SevenNet-0 (machine-learned potential) predicts that GdSiO in C2/m has a formation enthalpy of -2.1 eV/atom.

GGA-PBEsol gives Co3GeMn2 in P63/mmc a volume per atom of 12 A^3/atom.

HSE gives As6BiCs3Se12 in P-3 an electron effective mass of 0.38 m_e.

optB88-vdW gives Mg4Sn3 in Immm (pressurized to 1.5 GPa) a calculated bandgap of 0.0 eV.

PBEsol+SOC gives PoSe3 in Im-3m a calculated bandgap of 0.0 eV.

r²SCAN+rVV10 gives In3SSe2 in P3m1 (remark: doubtful: it includes the strain energy of another functional's geometry) a formation enthalpy of -0.7 eV/atom.

TM gives CuMg5Rh in P4/mmm a density of states N(E) averaged over approximately EF ± 0.2 eV of 0.405 states/eV per atom.

v2-sregTM gives Ca2FeGe3Ir4 in P-4m2 a density of states N(E) averaged over approximately EF ± 0.2 eV of 0.547 states/eV per atom, a spin polarisation near the Fermi level of -29.89 % and a maximum local spin moment of 2.856 μB.

r²SCAN gives B2 MnPd in Pm-3m (-2% biaxial strain in the (111) plane) (remark: not the ground state; doubtful) a mean Fermi velocity ⟨vF⟩ of 5.585 10⁵ m/s.

r²SCAN gives chalcopyrite ZnSiP2 in I-42d a volume per atom of 19 A^3/atom.

TPSS gives Pd2Si in P63/mmc (pressurized to 10 GPa) a density of states N(E) averaged over approximately EF ± 0.2 eV of 0.421 states/eV per atom.

GGA-PBEsol gives AuSnBi in Cm (on the lattice of InSnBi) a calculated bandgap of 0.0 eV.

GGA-PBEsol gives Ni7Ta in Fm-3m (remark: doubtful) a spin polarisation near the Fermi level of -17.52 % and a maximum local spin moment of 0.232 μB.

PBEsol+D3(BJ) predicts that Bi2Se3 in P31c (remark: doubtful) has an orientationally averaged effective hole mass (harmonic average) of 0.707 m_e. In the lab, Bi2Se3 (R-3m) shows a hole mass of 0.12 m_e.

r²SCAN+D3(BJ) predicts that Ga2SSe2 in P-3m1 has a D_calc of 5.185 g/cm3, a nearest-neighbor distance averaged over all atoms of 2.496 Å, a length of lattice vector a of 3.645 Å and a mean distance between the gallium site and the 6 closest atoms of 2.569 Å.

r²SCAN gives AlHf2V in P4/mmm (remark: doubtful: the cells may be in different spin or electronic states, so their differences needn't come from the stated change) a density of states N(E) averaged over approximately EF ± 0.2 eV of 0.490 states/eV per atom and a mean Fermi velocity ⟨vF⟩ of 3.390 10⁵ m/s.

GGA-PBEsol gives Ag2Sc2SeTe3 in Pc (remark: doubtful: two programs disagree under PBEsol) an orientationally averaged effective hole mass (harmonic average) of 1.657 m_e.

PBEsol+DMFT gives HfMoS6Zr in P-31m a maximum PM-phase persistent d-shell moment of 0.707 μB, a largest instantaneous d-shell magnetic moment of 1.949 μB and a mass enhancement factor of 1.489.

PET-OMat-S (machine-learned potential) predicts that Rh3NiCu2 in P4mm has a volume per atom of 13 A^3/atom.

r²SCAN gives CeNiSi in I41md a density of states N(E) averaged over approximately EF ± 0.2 eV of 1.350 states/eV per atom, a VRH shear modulus G of 30.64 GPa, a Young's modulus (Voigt–Reuss–Hill average) of 84.22 GPa, a second-order elastic constant C11 of 143.8 GPa, a second-order elastic constant C12 of 87.97 GPa and a second-order elastic constant C13 of 94.33 GPa.

r²SCAN gives Sc4PdNi3 in R-3m (-3% biaxial strain in the (0001) plane) an εzz (z normal to the (0001) plane) of 3.175 %.

CAM-B3LYP predicts that Cd3S4Zn in I-42m has a calculated bandgap of 4.9 eV.

GGA-PBEsol predicts that Co2N in Pnnm has a bulk modulus K of 279 GPa.

SCAN+rVV10 predicts that half-Heusler GePtTi (+1.2% shear, axes [001] and [110]) has a calculated bandgap of 1.1 eV.

PET-OMat-S (machine-learned potential) predicts that Mg2Sn2S3Se in R-3m has a volume per atom of 22 A^3/atom.

WC predicts that Au3Ca2Ga4Ni in P-4m2 has a density of states N(E) averaged over approximately EF ± 0.2 eV of 0.451 states/eV per atom.

r²SCAN gives AuC2GeHf4 in P-6m2 ((0001) in-plane biaxial strain of -1.5%) a volume per atom of 16 A^3/atom.

HSEsol predicts that β-Ga2Se3 in Cc (-1% uniaxial strain along [001]) has a calculated bandgap of 2.0 eV. Experimentally, unstrained Ga2Se3 (β, Cc) has a band gap of 1.98 eV (300 K, electrical).

SevenNet-0 (machine-learned potential) predicts that SnMg3O4 in R-3m has a formation enthalpy of -2.2 eV/atom.

rMS-RPBEl predicts that AlFe3Ti2 in P4/mmm (+3% strain along the [001] axis, no transverse cell relaxation) has a calculated bandgap of 0.0 eV.

r²SCAN gives PbS5Sr4 in I4/mmm an electron effective mass of 0.24 m_e.

GGA-PBEsol gives Rh4PdNi in Amm2 a density of states N(E) averaged over approximately EF ± 0.2 eV of 1.864 states/eV per atom, a spin polarisation near the Fermi level of -3.49 % and a maximum local spin moment of 0.282 μB.